[CCSD(T)//ωB97X-D3(BJ)] gas-phase ion-pair formation e⁻ + SiPhCl3 → SiCl3⁻ + Ph⁺ + e⁻ (remark: not checked against measurements): reaction threshold energy from thermochemistry at 0 K = 9.77 eV